With r2SCAN+U, we obtain for orthorhombic CuO₃Sm (space group Pnma) a density ρ of 7.33 g/cm^3 and an energy relative to competing phases of 53 meV/atom.
With G0W0@r2SCAN (with r2SCAN's spin-orbit coupling added), we obtain for stibnite Sb2S3 (space group Pnma) a calculated minimum direct band gap (G0W0+SOC) of 1.93 eV and a smallest vertical gap minus band gap by single-shot GW including spin-orbit effects of 0.07 eV.
With HSE06+D3, we obtain for MnRuO3(SO4) (space group P-1) a calculated Eg^dir of 1.17 eV and a density ρ of 3.59 g/cm^3.
With r2SCAN+U, we obtain for LiMg2CoMn2O8 (space group P43212) a largest atomic magnetic moment of 2.58 μ_B, a saturation magnetization of 0.51 T and a ferromagnetic stabilization energy relative to the lowest competing magnetic order of 1 meV per magnetic atom.